Relaxed structures from a DFT study of the reaction O-TiCl3* + H2O → O-TiCl2(OH)* + HCl (co-reactant's ligand exchange; following O-H* + TiCl4 → O-TiCl3* + HCl; the grafted Ti is bonded to two O and one OH of the surface) on amorphous Ta2O5 with 4.7 OH per nm²

They can include metastable forms, forms that only their symmetry keeps from distorting, and reference structures, such as a clean host or a free molecule. Many lattices were held, and may come from another functional. Learned potentials proposed many of the starting structures, and made any amorphous part.

A slab (3 Cl, 13 H, 67 O, 24 Ta and 1 Ti atoms), relaxed in r2SCAN+rVV10 with the first 49 atoms held:
108
Lattice="11.1278 0 0 -0.443 11.4116 0 0 0 30" pbc="T T F"
H 3.724 9.519 6
H 2.882 7.387 6.176
O 2.842 9.295 6.318
O 2.924 6.495 6.567
H 0.595 9.244 6.573
H 1.854 0.684 7.546
O 0.745 9.534 7.479
H 6.773 5.905 7.679
O 9.882 7.999 7.74
O 7.698 6.181 7.752
O 4.599 10.292 7.785
O 2.536 0.328 8.125
O 4.84 5.154 8.054
Ta 2.679 9.712 8.248
Ta 3.183 6.081 8.387
O 7.596 0.341 8.471
O 9.711 10.951 8.577
H 5.228 4.592 8.747
O 1.61 5.16 8.701
O 10.525 2.332 8.774
O 10.202 5.142 8.752
Ta 9.133 6.652 8.841
O 3.209 7.957 8.753
Ta 5.841 0.005 9.033
O 1.934 2.64 8.963
Ta 10.502 9.309 9.037
O 4.866 1.625 9.154
Ta 9.224 1.087 9.33
Ta 0.372 3.85 9.551
O 7.918 2.576 9.663
O 1.227 9.526 9.707
Ta 3.028 1.444 9.814
O 8.508 8.423 9.819
O 3.427 10.754 9.916
O -0.254 7.551 10.128
O 3.652 5.792 10.381
O 8.093 5.994 10.474
O 5.946 4.169 10.618
O 5.814 10.594 10.649
Ta 7.89 4.029 10.814
O 9.86 3.814 10.904
O 9.649 0.663 11.041
O 5.704 8.032 10.97
O 10.435 9.963 11.014
O 1.763 1.004 11.234
O 3.557 2.826 11.165
O 1.224 3.877 11.188
Ta 7.494 7.897 11.373
O 2.809 8.551 11.393
Ta 4.331 4.617 11.568
Ta 0.794 8.405 11.566
Ta 4.364 9.539 11.552
Ta -0.217 11.395 12.234
O 1.254 6.749 12.429
O 7.721 9.402 12.466
O 3.803 11.187 12.512
O -0.034 2.018 12.553
O 7.99 3.475 12.564
Ta 1.947 2.724 12.706
O 10.227 8.068 12.737
O 0.987 9.977 12.723
O 5.369 5.504 12.927
Ta 10.018 3.564 12.964
O 2.903 4.606 12.952
O 9.929 5.413 12.983
O 7.672 6.818 13.02
O 4.916 9.009 13.317
O 3.608 2.315 13.656
O 9.676 11.117 13.7
O 1.658 0.897 13.772
O 0.762 3.919 13.821
Ta 3.523 0.433 14.08
Ta 1.704 5.806 14.068
Ta 9.624 6.976 14.091
Ta 8.176 10.136 14.19
O 2.967 7.254 14.278
O 6.615 11.177 14.287
Ta 6.48 5.912 14.397
O 9.327 3.11 14.684
O 8.641 8.452 14.943
O 2.832 10.078 14.924
O 0.129 6.579 14.953
Ta 4.008 8.635 14.952
O 8.337 5.65 15.177
O 6.306 4.273 15.304
O 5.586 7.176 15.394
O 4.817 0.753 15.499
O 2.412 5.16 15.752
Ta 8.107 3.735 15.978
Ta 6.537 0.289 16.146
H 3.248 4.809 16.072
O 7.389 1.967 16.192
O 7.947 10.648 16.219
O 5.286 9.538 16.324
O 3.455 7.936 16.829
H 3.03 7.061 16.863
H 8.144 9.989 16.902
H 10.435 3.789 16.993
O 9.526 3.943 17.272
Ti 5.307 8.132 17.557
O 7.236 4.376 17.845
Cl 7.528 7.87 17.9
O 6.323 0.201 18.007
H 6.388 4.885 17.972
Cl 4.794 5.906 18.26
H 7.897 4.665 18.488
H 5.578 10.964 18.66
Cl 4.769 9.125 19.475

A slab (3 Cl, 13 H, 67 O, 24 Ta and 1 Ti atoms), relaxed in r2SCAN+rVV10 with the first 49 atoms held:
108
Lattice="11.1278 0 0 -0.443 11.4116 0 0 0 30" pbc="T T F"
H 3.724 9.519 6
H 2.882 7.387 6.176
O 2.842 9.295 6.318
O 2.924 6.495 6.567
H 0.595 9.244 6.573
H 1.854 0.684 7.546
O 0.745 9.534 7.479
H 6.773 5.905 7.679
O 9.882 7.999 7.74
O 7.698 6.181 7.752
O 4.599 10.292 7.785
O 2.536 0.328 8.125
O 4.84 5.154 8.054
Ta 2.679 9.712 8.248
Ta 3.183 6.081 8.387
O 7.596 0.341 8.471
O 9.711 10.951 8.577
H 5.228 4.592 8.747
O 1.61 5.16 8.701
O 10.525 2.332 8.774
O 10.202 5.142 8.752
Ta 9.133 6.652 8.841
O 3.209 7.957 8.753
Ta 5.841 0.005 9.033
O 1.934 2.64 8.963
Ta 10.502 9.309 9.037
O 4.866 1.625 9.154
Ta 9.224 1.087 9.33
Ta 0.372 3.85 9.551
O 7.918 2.576 9.663
O 1.227 9.526 9.707
Ta 3.028 1.444 9.814
O 8.508 8.423 9.819
O 3.427 10.754 9.916
O -0.254 7.551 10.128
O 3.652 5.792 10.381
O 8.093 5.994 10.474
O 5.946 4.169 10.618
O 5.814 10.594 10.649
Ta 7.89 4.029 10.814
O 9.86 3.814 10.904
O 9.649 0.663 11.041
O 5.704 8.032 10.97
O 10.435 9.963 11.014
O 1.763 1.004 11.234
O 3.557 2.826 11.165
O 1.224 3.877 11.188
Ta 7.494 7.897 11.373
O 2.809 8.551 11.393
Ta 4.331 4.62 11.56
Ta 0.797 8.418 11.564
Ta 4.35 9.56 11.589
Ta -0.226 11.407 12.226
O 1.27 6.768 12.45
O -0.05 2.043 12.518
O 7.74 9.396 12.461
O 8.007 3.511 12.595
O 3.718 11.106 12.622
Ta 1.952 2.701 12.697
O 10.231 8.066 12.731
O 0.972 9.975 12.731
O 5.364 5.555 12.88
Ta 10.03 3.573 12.99
O 2.932 4.567 12.963
O 9.993 5.414 12.962
O 7.706 6.801 12.993
O 4.934 8.956 13.33
O 1.571 0.88 13.725
O 3.577 2.234 13.677
O 9.677 11.137 13.703
O 0.804 3.901 13.852
Ta 1.749 5.798 14.052
Ta 9.658 6.966 14.088
Ta 3.414 0.391 14.205
Ta 8.204 10.112 14.189
Ta 6.525 5.9 14.322
O 3.091 7.124 14.293
O 6.618 11.103 14.283
O 9.42 3.109 14.763
O 0.156 6.599 14.938
O 8.67 8.43 14.94
Ta 4.081 8.567 14.985
O 2.843 9.941 14.961
O 8.336 5.597 15.116
O 6.285 4.183 15.152
O 5.763 7.185 15.366
O 4.84 0.65 15.513
Ta 7.97 3.649 15.846
O 2.421 5.256 15.83
H 1.366 0.642 16.094
Ta 6.54 0.159 16.154
O 2.306 0.858 16.166
O 7.347 1.882 16.151
O 8.021 10.649 16.207
H 2.046 4.533 16.342
O 5.353 9.477 16.313
H 3.303 6.759 16.739
O 3.675 7.667 16.824
H 2.667 0.408 16.94
H 8.195 9.961 16.88
Ti 5.53 7.961 17.516
O 8.468 4.13 17.583
Cl 7.781 8.105 17.894
O 6.359 0.092 18.027
H 8 4.779 18.13
Cl 5.532 5.736 18.094
H 5.703 10.827 18.686
Cl 4.868 8.896 19.436

A slab (3 Cl, 11 H, 66 O, 24 Ta and 1 Ti atoms), relaxed in r2SCAN+rVV10 with the first 49 atoms held:
105
Lattice="11.1278 0 0 -0.443 11.4116 0 0 0 30" pbc="T T F"
H 3.724 9.519 6
H 2.882 7.387 6.176
O 2.842 9.295 6.318
O 2.924 6.495 6.567
H 0.595 9.244 6.573
H 1.854 0.684 7.546
O 0.745 9.534 7.479
H 6.773 5.905 7.679
O 9.882 7.999 7.74
O 7.698 6.181 7.752
O 4.599 10.292 7.785
O 2.536 0.328 8.125
O 4.84 5.154 8.054
Ta 2.679 9.712 8.248
Ta 3.183 6.081 8.387
O 7.596 0.341 8.471
O 9.711 10.951 8.577
H 5.228 4.592 8.747
O 1.61 5.16 8.701
O 10.525 2.332 8.774
O 10.202 5.142 8.752
Ta 9.133 6.652 8.841
O 3.209 7.957 8.753
Ta 5.841 0.005 9.033
O 1.934 2.64 8.963
Ta 10.502 9.309 9.037
O 4.866 1.625 9.154
Ta 9.224 1.087 9.33
Ta 0.372 3.85 9.551
O 7.918 2.576 9.663
O 1.227 9.526 9.707
Ta 3.028 1.444 9.814
O 8.508 8.423 9.819
O 3.427 10.754 9.916
O -0.254 7.551 10.128
O 3.652 5.792 10.381
O 8.093 5.994 10.474
O 5.946 4.169 10.618
O 5.814 10.594 10.649
Ta 7.89 4.029 10.814
O 9.86 3.814 10.904
O 9.649 0.663 11.041
O 5.704 8.032 10.97
O 10.435 9.963 11.014
O 1.763 1.004 11.234
O 3.557 2.826 11.165
O 1.224 3.877 11.188
Ta 7.494 7.897 11.373
O 2.809 8.551 11.393
Ta 4.328 4.619 11.561
Ta 0.799 8.404 11.566
Ta 4.365 9.534 11.561
Ta -0.223 11.398 12.232
O 1.266 6.741 12.423
O -0.046 2.028 12.547
O 7.727 9.395 12.462
O 3.78 11.174 12.521
O 7.997 3.494 12.587
Ta 1.942 2.719 12.704
O 10.247 8.064 12.749
O 0.99 9.98 12.719
O 5.356 5.572 12.877
Ta 10.021 3.57 12.996
O 2.92 4.595 12.961
O 9.949 5.416 12.978
O 7.7 6.816 12.997
O 4.89 8.999 13.328
O 3.582 2.287 13.675
O 9.662 11.128 13.688
O 1.621 0.887 13.768
O 0.777 3.92 13.821
Ta 3.476 0.399 14.084
Ta 1.731 5.811 14.066
Ta 9.647 6.971 14.1
Ta 8.174 10.135 14.194
Ta 6.496 5.947 14.328
O 2.967 7.263 14.286
O 6.577 11.121 14.271
O 9.391 3.146 14.765
O 8.652 8.448 14.928
O 0.151 6.576 14.956
Ta 4.016 8.634 14.99
O 2.809 10.051 14.962
O 8.301 5.635 15.134
O 6.244 4.236 15.166
O 5.688 7.238 15.331
O 4.77 0.711 15.504
O 2.49 5.174 15.746
Ta 7.936 3.68 15.847
H 3.119 4.477 15.957
Ta 6.479 0.197 16.139
O 7.294 1.918 16.116
O 7.965 10.685 16.195
O 5.307 9.533 16.314
H 3.254 6.843 16.769
O 3.622 7.748 16.823
H 8.182 10.043 16.895
Ti 5.49 8.027 17.524
O 8.419 4.14 17.59
Cl 7.737 8.112 17.861
O 6.322 0.155 18.009
Cl 5.439 5.787 18.057
H 7.97 4.788 18.152
H 5.645 10.912 18.682
Cl 4.867 8.944 19.449

A slab (2 Cl, 12 H, 67 O, 24 Ta and 1 Ti atoms), relaxed in r2SCAN+rVV10 with the first 49 atoms held:
106
Lattice="11.1278 0 0 -0.443 11.4116 0 0 0 30" pbc="T T F"
H 3.724 9.519 6
H 2.882 7.387 6.176
O 2.842 9.295 6.318
O 2.924 6.495 6.567
H 0.595 9.244 6.573
H 1.854 0.684 7.546
O 0.745 9.534 7.479
H 6.773 5.905 7.679
O 9.882 7.999 7.74
O 7.698 6.181 7.752
O 4.599 10.292 7.785
O 2.536 0.328 8.125
O 4.84 5.154 8.054
Ta 2.679 9.712 8.248
Ta 3.183 6.081 8.387
O 7.596 0.341 8.471
O 9.711 10.951 8.577
H 5.228 4.592 8.747
O 1.61 5.16 8.701
O 10.525 2.332 8.774
O 10.202 5.142 8.752
Ta 9.133 6.652 8.841
O 3.209 7.957 8.753
Ta 5.841 0.005 9.033
O 1.934 2.64 8.963
Ta 10.502 9.309 9.037
O 4.866 1.625 9.154
Ta 9.224 1.087 9.33
Ta 0.372 3.85 9.551
O 7.918 2.576 9.663
O 1.227 9.526 9.707
Ta 3.028 1.444 9.814
O 8.508 8.423 9.819
O 3.427 10.754 9.916
O -0.254 7.551 10.128
O 3.652 5.792 10.381
O 8.093 5.994 10.474
O 5.946 4.169 10.618
O 5.814 10.594 10.649
Ta 7.89 4.029 10.814
O 9.86 3.814 10.904
O 9.649 0.663 11.041
O 5.704 8.032 10.97
O 10.435 9.963 11.014
O 1.763 1.004 11.234
O 3.557 2.826 11.165
O 1.224 3.877 11.188
Ta 7.494 7.897 11.373
O 2.809 8.551 11.393
Ta 4.328 4.618 11.559
Ta 0.796 8.416 11.565
Ta 4.366 9.528 11.57
Ta -0.227 11.405 12.23
O -0.048 2.034 12.54
O 1.259 6.776 12.451
O 7.721 9.385 12.483
O 3.77 11.163 12.52
O 8.003 3.506 12.592
Ta 1.945 2.719 12.706
O 10.219 8.087 12.741
O 0.99 9.991 12.721
O 5.352 5.58 12.864
Ta 10.029 3.572 12.997
O 2.923 4.59 12.96
O 9.973 5.419 12.959
O 7.704 6.803 12.984
O 4.877 8.987 13.338
O 3.579 2.26 13.651
O 9.659 11.128 13.691
O 1.598 0.889 13.776
O 0.79 3.915 13.844
Ta 3.447 0.375 14.078
Ta 1.758 5.814 14.073
Ta 9.656 6.962 14.079
Ta 8.173 10.14 14.198
O 6.612 11.16 14.249
Ta 6.501 5.933 14.315
O 3.043 7.171 14.353
O 9.404 3.146 14.764
O 0.142 6.595 14.94
O 8.656 8.436 14.975
Ta 4.037 8.636 15.03
O 2.791 10.017 14.954
O 8.309 5.64 15.125
O 6.253 4.229 15.153
O 5.745 7.252 15.319
O 4.74 0.705 15.484
Ta 7.936 3.665 15.84
O 2.406 5.203 15.817
Ta 6.448 0.192 16.123
O 7.289 1.914 16.089
O 7.949 10.684 16.203
H 2.069 4.449 16.31
O 5.307 9.592 16.257
H 7.974 8.09 16.497
H 3.383 6.839 16.818
O 3.746 7.745 16.861
H 8.132 10.069 16.932
O 7.469 8.188 17.34
Ti 5.697 8.008 17.481
O 8.418 4.12 17.584
O 6.314 0.195 17.992
H 7.889 4.713 18.144
Cl 5.668 5.797 18.116
H 5.69 10.937 18.672
Cl 5.298 8.946 19.472

A slab (2 Cl, 12 H, 67 O, 24 Ta and 1 Ti atoms), relaxed in r2SCAN+rVV10 with the first 49 atoms held:
106
Lattice="11.1278 0 0 -0.443 11.4116 0 0 0 30" pbc="T T F"
H 3.724 9.519 6
H 2.882 7.387 6.176
O 2.842 9.295 6.318
O 2.924 6.495 6.567
H 0.595 9.244 6.573
H 1.854 0.684 7.546
O 0.745 9.534 7.479
H 6.773 5.905 7.679
O 9.882 7.999 7.74
O 7.698 6.181 7.752
O 4.599 10.292 7.785
O 2.536 0.328 8.125
O 4.84 5.154 8.054
Ta 2.679 9.712 8.248
Ta 3.183 6.081 8.387
O 7.596 0.341 8.471
O 9.711 10.951 8.577
H 5.228 4.592 8.747
O 1.61 5.16 8.701
O 10.525 2.332 8.774
O 10.202 5.142 8.752
Ta 9.133 6.652 8.841
O 3.209 7.957 8.753
Ta 5.841 0.005 9.033
O 1.934 2.64 8.963
Ta 10.502 9.309 9.037
O 4.866 1.625 9.154
Ta 9.224 1.087 9.33
Ta 0.372 3.85 9.551
O 7.918 2.576 9.663
O 1.227 9.526 9.707
Ta 3.028 1.444 9.814
O 8.508 8.423 9.819
O 3.427 10.754 9.916
O -0.254 7.551 10.128
O 3.652 5.792 10.381
O 8.093 5.994 10.474
O 5.946 4.169 10.618
O 5.814 10.594 10.649
Ta 7.89 4.029 10.814
O 9.86 3.814 10.904
O 9.649 0.663 11.041
O 5.704 8.032 10.97
O 10.435 9.963 11.014
O 1.763 1.004 11.234
O 3.557 2.826 11.165
O 1.224 3.877 11.188
Ta 7.494 7.897 11.373
O 2.809 8.551 11.393
Ta 4.33 4.618 11.563
Ta 0.789 8.414 11.564
Ta 4.368 9.525 11.562
Ta -0.222 11.409 12.221
O 1.257 6.77 12.448
O -0.046 2.039 12.542
O 7.708 9.408 12.457
O 3.764 11.158 12.514
O 7.992 3.486 12.584
Ta 1.942 2.723 12.709
O 10.213 8.054 12.71
O 0.989 9.987 12.718
O 5.357 5.556 12.883
Ta 10.007 3.565 13.006
O 2.919 4.582 12.969
O 9.951 5.404 12.974
O 7.679 6.812 12.993
O 4.906 9 13.33
O 3.577 2.246 13.649
O 9.683 11.129 13.693
O 1.591 0.882 13.775
O 0.783 3.916 13.855
Ta 3.433 0.361 14.069
Ta 1.733 5.81 14.062
Ta 9.627 6.973 14.085
Ta 8.184 10.157 14.173
O 6.633 11.249 14.234
Ta 6.493 5.933 14.344
O 3.059 7.158 14.301
O 9.358 3.107 14.76
O 0.127 6.607 14.926
O 8.655 8.466 14.898
O 2.811 10.001 14.937
Ta 4.044 8.6 15
O 8.295 5.614 15.123
O 6.23 4.214 15.175
O 5.705 7.227 15.354
O 4.738 0.689 15.486
O 2.364 5.285 15.849
Ta 7.898 3.624 15.855
Ta 6.433 0.124 16.075
O 7.271 1.882 16.214
O 5.323 9.598 16.248
O 7.944 10.64 16.174
H 1.905 4.656 16.414
H 3.271 6.883 16.802
O 3.634 7.792 16.843
H 8.118 9.93 16.827
O 8.389 4.164 17.579
Ti 5.499 8.055 17.622
Cl 7.8 8.03 17.789
O 6.335 0.087 18.039
H 8.151 5.005 17.996
Cl 5.335 5.917 18.374
H 6.788 0.731 18.592
H 5.374 10.093 18.806
O 5.16 9.128 18.951

A slab (2 Cl, 12 H, 67 O, 24 Ta and 1 Ti atoms), relaxed in r2SCAN+rVV10 with the first 49 atoms held:
106
Lattice="11.1278 0 0 -0.443 11.4116 0 0 0 30" pbc="T T F"
H 3.724 9.519 6
H 2.882 7.387 6.176
O 2.842 9.295 6.318
O 2.924 6.495 6.567
H 0.595 9.244 6.573
H 1.854 0.684 7.546
O 0.745 9.534 7.479
H 6.773 5.905 7.679
O 9.882 7.999 7.74
O 7.698 6.181 7.752
O 4.599 10.292 7.785
O 2.536 0.328 8.125
O 4.84 5.154 8.054
Ta 2.679 9.712 8.248
Ta 3.183 6.081 8.387
O 7.596 0.341 8.471
O 9.711 10.951 8.577
H 5.228 4.592 8.747
O 1.61 5.16 8.701
O 10.525 2.332 8.774
O 10.202 5.142 8.752
Ta 9.133 6.652 8.841
O 3.209 7.957 8.753
Ta 5.841 0.005 9.033
O 1.934 2.64 8.963
Ta 10.502 9.309 9.037
O 4.866 1.625 9.154
Ta 9.224 1.087 9.33
Ta 0.372 3.85 9.551
O 7.918 2.576 9.663
O 1.227 9.526 9.707
Ta 3.028 1.444 9.814
O 8.508 8.423 9.819
O 3.427 10.754 9.916
O -0.254 7.551 10.128
O 3.652 5.792 10.381
O 8.093 5.994 10.474
O 5.946 4.169 10.618
O 5.814 10.594 10.649
Ta 7.89 4.029 10.814
O 9.86 3.814 10.904
O 9.649 0.663 11.041
O 5.704 8.032 10.97
O 10.435 9.963 11.014
O 1.763 1.004 11.234
O 3.557 2.826 11.165
O 1.224 3.877 11.188
Ta 7.494 7.897 11.373
O 2.809 8.551 11.393
Ta 4.328 4.618 11.561
Ta 0.791 8.419 11.563
Ta 4.369 9.525 11.559
Ta -0.229 11.406 12.232
O -0.041 2.036 12.548
O 1.257 6.776 12.453
O 7.714 9.401 12.456
O 3.779 11.151 12.526
O 8.001 3.494 12.589
Ta 1.95 2.717 12.707
O 10.213 8.064 12.718
O 0.982 9.985 12.725
O 5.355 5.566 12.874
Ta 10.019 3.572 13.001
O 2.922 4.581 12.968
O 9.962 5.411 12.981
O 7.688 6.808 12.993
O 4.899 8.973 13.322
O 3.593 2.25 13.645
O 9.656 11.134 13.685
O 1.61 0.883 13.779
O 0.792 3.915 13.853
Ta 3.461 0.372 14.083
Ta 1.733 5.81 14.063
Ta 9.63 6.985 14.088
Ta 8.162 10.147 14.186
Ta 6.497 5.923 14.331
O 3.076 7.131 14.308
O 6.579 11.155 14.256
O 9.386 3.125 14.77
O 0.131 6.619 14.931
O 8.638 8.459 14.923
O 2.802 9.994 14.933
Ta 4.038 8.605 14.987
O 8.302 5.621 15.126
O 6.251 4.207 15.154
O 5.712 7.198 15.37
O 4.742 0.68 15.508
Ta 7.932 3.661 15.852
O 2.352 5.28 15.858
Ta 6.465 0.181 16.131
O 7.274 1.911 16.165
O 5.347 9.523 16.215
O 7.969 10.702 16.181
H 1.885 4.642 16.404
H 3.278 6.851 16.778
O 3.643 7.759 16.847
H 8.181 10.054 16.878
Ti 5.559 8.021 17.496
O 8.414 4.156 17.589
Cl 7.793 8.184 17.907
O 6.292 0.034 17.999
H 7.927 4.796 18.13
Cl 5.505 5.817 18.152
H 5.626 10.691 18.573
O 5.017 8.93 18.966
H 4.078 8.955 19.188

A slab (2 Cl, 12 H, 67 O, 24 Ta and 1 Ti atoms), relaxed in r2SCAN+rVV10 with the first 49 atoms held:
106
Lattice="11.1278 0 0 -0.443 11.4116 0 0 0 30" pbc="T T F"
H 3.724 9.519 6
H 2.882 7.387 6.176
O 2.842 9.295 6.318
O 2.924 6.495 6.567
H 0.595 9.244 6.573
H 1.854 0.684 7.546
O 0.745 9.534 7.479
H 6.773 5.905 7.679
O 9.882 7.999 7.74
O 7.698 6.181 7.752
O 4.599 10.292 7.785
O 2.536 0.328 8.125
O 4.84 5.154 8.054
Ta 2.679 9.712 8.248
Ta 3.183 6.081 8.387
O 7.596 0.341 8.471
O 9.711 10.951 8.577
H 5.228 4.592 8.747
O 1.61 5.16 8.701
O 10.525 2.332 8.774
O 10.202 5.142 8.752
Ta 9.133 6.652 8.841
O 3.209 7.957 8.753
Ta 5.841 0.005 9.033
O 1.934 2.64 8.963
Ta 10.502 9.309 9.037
O 4.866 1.625 9.154
Ta 9.224 1.087 9.33
Ta 0.372 3.85 9.551
O 7.918 2.576 9.663
O 1.227 9.526 9.707
Ta 3.028 1.444 9.814
O 8.508 8.423 9.819
O 3.427 10.754 9.916
O -0.254 7.551 10.128
O 3.652 5.792 10.381
O 8.093 5.994 10.474
O 5.946 4.169 10.618
O 5.814 10.594 10.649
Ta 7.89 4.029 10.814
O 9.86 3.814 10.904
O 9.649 0.663 11.041
O 5.704 8.032 10.97
O 10.435 9.963 11.014
O 1.763 1.004 11.234
O 3.557 2.826 11.165
O 1.224 3.877 11.188
Ta 7.494 7.897 11.373
O 2.809 8.551 11.393
Ta 4.328 4.618 11.559
Ta 0.795 8.416 11.566
Ta 4.367 9.527 11.57
Ta -0.228 11.405 12.23
O -0.048 2.033 12.539
O 1.258 6.779 12.455
O 7.72 9.385 12.483
O 3.77 11.161 12.522
O 8.003 3.507 12.592
Ta 1.945 2.718 12.706
O 10.218 8.088 12.74
O 0.99 9.991 12.721
O 5.353 5.579 12.864
Ta 10.03 3.573 12.995
O 2.924 4.588 12.962
O 9.973 5.42 12.958
O 7.704 6.804 12.984
O 4.879 8.987 13.337
O 3.58 2.257 13.65
O 9.659 11.127 13.69
O 1.597 0.889 13.778
O 0.789 3.915 13.842
Ta 3.446 0.373 14.079
Ta 1.76 5.814 14.074
Ta 9.656 6.962 14.08
Ta 8.173 10.14 14.198
Ta 6.503 5.931 14.315
O 6.612 11.159 14.252
O 3.055 7.159 14.351
O 9.403 3.143 14.762
O 0.142 6.597 14.939
O 8.656 8.437 14.977
Ta 4.041 8.634 15.03
O 2.791 10.012 14.952
O 8.311 5.639 15.124
O 6.255 4.228 15.153
O 5.748 7.249 15.321
O 4.738 0.702 15.487
Ta 7.938 3.663 15.84
O 2.387 5.205 15.826
Ta 6.447 0.191 16.124
O 7.285 1.915 16.093
O 7.952 10.688 16.203
H 2.004 4.489 16.34
O 5.308 9.589 16.255
H 7.974 8.096 16.494
H 3.38 6.835 16.815
O 3.747 7.74 16.859
H 8.148 10.087 16.938
O 7.469 8.184 17.338
Ti 5.699 8 17.481
O 8.437 4.119 17.58
O 6.315 0.187 17.993
H 7.916 4.71 18.148
Cl 5.673 5.789 18.113
H 5.7 10.925 18.671
Cl 5.293 8.937 19.472

A slab (2 Cl, 12 H, 67 O, 24 Ta and 1 Ti atoms), relaxed in r2SCAN+rVV10 with the first 49 atoms held:
106
Lattice="11.1278 0 0 -0.443 11.4116 0 0 0 30" pbc="T T F"
H 3.724 9.519 6
H 2.882 7.387 6.176
O 2.842 9.295 6.318
O 2.924 6.495 6.567
H 0.595 9.244 6.573
H 1.854 0.684 7.546
O 0.745 9.534 7.479
H 6.773 5.905 7.679
O 9.882 7.999 7.74
O 7.698 6.181 7.752
O 4.599 10.292 7.785
O 2.536 0.328 8.125
O 4.84 5.154 8.054
Ta 2.679 9.712 8.248
Ta 3.183 6.081 8.387
O 7.596 0.341 8.471
O 9.711 10.951 8.577
H 5.228 4.592 8.747
O 1.61 5.16 8.701
O 10.525 2.332 8.774
O 10.202 5.142 8.752
Ta 9.133 6.652 8.841
O 3.209 7.957 8.753
Ta 5.841 0.005 9.033
O 1.934 2.64 8.963
Ta 10.502 9.309 9.037
O 4.866 1.625 9.154
Ta 9.224 1.087 9.33
Ta 0.372 3.85 9.551
O 7.918 2.576 9.663
O 1.227 9.526 9.707
Ta 3.028 1.444 9.814
O 8.508 8.423 9.819
O 3.427 10.754 9.916
O -0.254 7.551 10.128
O 3.652 5.792 10.381
O 8.093 5.994 10.474
O 5.946 4.169 10.618
O 5.814 10.594 10.649
Ta 7.89 4.029 10.814
O 9.86 3.814 10.904
O 9.649 0.663 11.041
O 5.704 8.032 10.97
O 10.435 9.963 11.014
O 1.763 1.004 11.234
O 3.557 2.826 11.165
O 1.224 3.877 11.188
Ta 7.494 7.897 11.373
O 2.809 8.551 11.393
Ta 4.33 4.614 11.558
Ta 0.792 8.424 11.56
Ta 4.368 9.529 11.561
Ta -0.23 11.406 12.235
O 1.256 6.768 12.44
O -0.041 2.036 12.546
O 7.718 9.395 12.466
O 3.78 11.169 12.518
O 7.996 3.501 12.59
Ta 1.946 2.72 12.71
O 10.227 8.063 12.725
O 0.984 9.988 12.72
O 5.368 5.533 12.885
Ta 10.022 3.572 13.001
O 2.924 4.586 12.965
O 9.967 5.411 12.965
O 7.69 6.807 12.991
O 4.898 8.995 13.323
O 3.592 2.269 13.656
O 9.659 11.127 13.692
O 1.615 0.89 13.774
O 0.794 3.918 13.855
Ta 1.755 5.829 14.044
Ta 3.47 0.388 14.08
Ta 9.643 6.97 14.086
Ta 8.171 10.13 14.197
Ta 6.507 5.92 14.333
O 3.081 7.151 14.277
O 6.591 11.137 14.28
O 9.378 3.106 14.753
O 0.145 6.601 14.93
O 8.649 8.438 14.921
O 2.781 10.016 14.92
Ta 4.027 8.641 14.994
O 8.311 5.596 15.112
O 6.229 4.23 15.218
O 5.698 7.2 15.351
O 4.755 0.673 15.509
Ta 7.92 3.619 15.85
O 2.404 5.302 15.865
Ta 6.452 0.126 16.161
O 7.287 1.877 16.18
O 7.942 10.623 16.214
O 5.293 9.507 16.263
H 1.872 4.698 16.394
H 3.125 6.873 16.689
O 3.567 7.747 16.789
H 8.146 9.947 16.886
H 4.802 5.4 17.362
Ti 5.466 7.821 17.493
O 8.412 4.163 17.569
O 5.324 6.065 17.831
Cl 7.74 7.922 17.82
H 8.309 5.052 17.938
O 6.285 0.061 18.027
H 5.615 10.787 18.676
Cl 4.898 8.808 19.428
